DFT results

* tetragonal Ag₂InBS₄ in I-4, No. 82, (100) face, slab thickness = 13.9 Å: r2SCAN+D4 CBM depth below vacuum 3.62 eV
* tetragonal Sr₂AuAg₃Al₄ intermetallic in P-4m2, No. 115, neutral Ag on the Al site (Ag(Al)) (site 2 of 3), 30 atoms per supercell: DFT (PBEsol) DOS near E_F (about ±0.4 eV) 0.497 states/eV per atom
* Cu3Sn in I4/mmm, (100) surface, 3.8 Å film: r2SCAN+SOC γ_surf 1.06 J m⁻²
* YCu11Zn in P-1, neutral B interstitial, 26-atom cell, from the pure elements: DFT (r2SCAN) defect formation energy 1.24 eV
* orthorhombic Fe₆CoNi₅Pt₂ intermetallic in Amm2, No. 38: DFT (PBEsol) mass density 11.02 g/cm^3, nearest-neighbor distance averaged over all atoms 2.424 Å, lattice parameter along the a axis 4.044 Å, b-axis lattice constant 4.044 Å, lattice parameter c 19.86 Å, average distance from Co to its 8 nearest neighbors 2.428 Å
* trigonal Sr₃ScTi₂O₉ (strontium scandium titanium oxide) in P-3m1, No. 164, neutral missing Sr atom (v(Sr)) (site 2 of 2), 30 atoms per supercell: r2SCAN+SOC DOS near E_F (about ±0.4 eV) 0.584 states/eV per atom
* monoclinic KMnF₂Cl₂ in C2/m, No. 12, neutral missing F atom (v(F)), 24 atoms per supercell: vdW-DF-C09 (remark: not the ground state) net spin magnetization integrated over the cell 17 μB, maximum spin magnetic moment on a single atom 4.501 μB
* tetragonal MgLa₂Y intermetallic in P4mm, No. 99, (110) face, slab thickness = 10.4 Å: BLYP WF 1.87 eV
* VIrAl2 in Fm-3m, (110) surface, 4.3 Å film: DFT (LDA) DOS near E_F (about ±0.2 eV) 0.930 states/eV per atom, maximum spin magnetic moment on a single atom 0.000 μB, spin polarisation near the Fermi level 12.39 %
* rhombohedral VMo₇ intermetallic in R-3m, No. 166, neutral vanadium on the Mo site (site 2 of 3), 32-atom cell, V-rich growth conditions: MACE-MPA-0 (machine-learned potential) defect formation energy -0.37 eV
* tetragonal In₄N₂PAs in P-42m, No. 111, neutral missing As atom (v(As)), pure-element reservoirs, 32-atom supercell: hybrid DFT (HSE06) (remark: doubtful: it includes the strain energy of another functional's geometry) defect formation energy 1.21 eV
* SbGaSe₂Te, I substitutional on Se (I(Se)) (2-fold site) in a sheet, 1/8 substitution: DFT (LDA) (remark: doubtful: it includes the strain energy of another functional's geometry) substitution energy -0.30 eV
* trigonal SrMgAg₂Zn₂ intermetallic in P-3m1, No. 164: hybrid DFT (HSE06) calculated energy gap 0.00 eV
* trigonal MnRh₃Ga₂ intermetallic in P-3m1, No. 164, (11-20) face, slab thickness = 6.3 Å: DFT (r2SCAN) WF 4.66 eV
* Zr3Ni4Si4 in Immm, Ti substituting for Zr (12-fold site), 1 in 9: r2SCAN+rVV10 DOS near E_F (about ±0.4 eV) 0.390 states/eV per atom
* TiW6 in R-3m, neutral W-on-Ti antisite, 28-atom cell, Ti-rich: r2SCAN+SOC (remark: doubtful) defect formation energy 0.32 eV
* hexagonal In₃As₂Sb in P6₃mc, No. 186, Sn substitutional on As (Sn(As)) (site 1 of 2), 1/12 substitution: DFT (PBEsol) substitution energy 0.91 eV
* monoclinic In₃Al₅PAs₇ in Pm, No. 6, neutral As on the In site (As(In)) (site 2 of 3), 32 atoms per supercell: DFT (r2SCAN) average outward breathing displacement of the defect's nearest neighbours 0.003 Å, greatest distance moved by any host atom 0.026 Å
* NiPt in Pmc21, Pd substituting for Ni (next to 6 Ni and 6 Pt), 1 in 12: DFT (PBEsol) DOS near E_F (about ±0.4 eV) 1.514 states/eV per atom, spin polarisation near the Fermi level -36.15 %, net spin magnetization integrated over the cell 9.855 μB, maximum spin magnetic moment on a single atom 0.683 μB
* tetragonal YbCuSb₂ (ytterbium copper antimonide) in P4/nmm, No. 129, (100) face, slab thickness = 12.9 Å: hybrid DFT (HSE06) (remark: doubtful: it includes the strain energy of another functional's geometry) γ_surf 0.69 J m⁻²
* tetragonal V₄Fe₅Ga intermetallic in P4/mmm, No. 123: DFT (r2SCAN) (remark: doubtful) lattice parameter along the a axis 2.958 Å, lattice parameter c 14.40 Å, mass density 7.280 g/cm^3, nearest-neighbor distance averaged over all atoms 2.517 Å, closest atom–atom distance 2.474 Å
* Co2AuCuSn4 in P-3m1: DFT (r2SCAN) E_f 0.02 eV atom⁻¹
* rhombohedral Cu₄Zn₃ intermetallic in R-3, No. 148: hybrid DFT (HSE06) DOS near E_F (about ±0.4 eV) 0.228 states/eV per atom
* Sr2RuPt3Ge4 in P-4m2, neutral Pt vacancy (5-fold site), 30-atom cell, from the pure elements: DFT (PBEsol) defect formation energy 1.85 eV